Simulation summary

| compound | space group | case | functional | remark | calculated E_g [eV] | measured |
|---|---|---|---|---|---|---|
| CsAl(PO4)F | P3, #143 | - | HSEsol | - | 6.68 | - |
| Cu2Zn3S4 | P3m1, #156 | no spin | r²SCAN+rVV10 | - | 0.00 | - |
| Pb5SnO8 | P21212, #18 | - | HSE06 | - | 2.43 | - |
| Au2ScRuO6 | P-1, #2 | - | r2SCAN | without spin-orbit coupling | 0.07 | - |
| GaO | P63/mmc | no spin | r2SCAN | - | 1.58 | - |
| CaLa2Te4 | I-42d, #122 | - | an optimally tuned hybrid with spin-orbit coupling | - | 1.75 | - |
| Ag3B7O13Cl | F-43c, #219 | - | HSE06 | - | 1.86 | - |
| TlGeSe3 | P-1, #2 | - | r2SCAN | - | 1.22 | - |
| LaAlSi2 | P3m1, #156 | - | r2SCAN | - | 0.00 | - |
| LiBa2Sr2AlMo2O12 | I41/amd, #141 | - | HSEsol | - | 3.46 | - |
| BiMnRhSe4 | C2/m, #12 | - | r²SCAN+rVV10 | - | 0.41 | - |
| aluminum phosphate | I-4, #82 | - | r2SCAN | - | 6.49 | AlPO4 (phase not stated): optical gap 8.1 eV |
| BaNi3Se4 | P2, #3 | - | r2SCAN | - | 0.06 | - |
| TiNiGe | Pnma, #62 | - | r2SCAN | - | 0.00 | - |
| Sb2Si3S6 | I-43m, #217 | - | DD-RSH-CAM with spin-orbit coupling | - | 2.24 | - |
| Sc2ZrO5 | P-1 | no spin | r2SCAN | - | 4.40 | - |
| Na2BaSiO4 | Pnma, #62 | - | HSE06 | - | 5.56 | - |
| CuZnO2 | Pna21, #33 | - | r²SCAN+U | - | 0.91 | - |
| VAu4 | I4/m, #87 | - | r2SCAN | - | 0.00 | - |
| HfWO5 | P-1, #2 | - | HSE06+D3 | - | 4.51 | - |
| ZrB2P2 | P-6m2, #187 | - | HSE06 | - | 0.00 | - |
| Cr3Ta7O19 | Pm, #6 | - | HSE06 | - | 0.51 | - |
| TbZrVO6 | P-1, #2 | - | r2SCAN | 4f levels left out | 2.89 | - |
| CsK4BaMg8Ga8(NO)F48·2H2O | P1, #1 | - | r2SCAN | - | 1.19 | - |
| Li14MgF16 | I4/mmm, #139 | - | HSE06 | - | 11.05 | - |
| CaTaCu2As3 | C2, #5 | - | r2SCAN | - | 0.36 | - |
| Ir2MoO6 | P42/mnm, #136 | - | r2SCAN | - | 0.00 | - |
| Ba2PF | Pnma | - | r2SCAN | - | 1.61 | - |
| Ga2TaO5 | Pnnm | - | r2SCAN | - | 1.08 | - |
| LuAlB2O6 | C2/c | - | DD-RSH-CAM with spin-orbit coupling | - | 9.93 | - |
| Na2HfS3 | Fddd | - | HSE06 | - | 3.01 | - |
| V3Co2Ru6Zn | P-3m1, #164 | - | r2SCAN | - | 0.00 | - |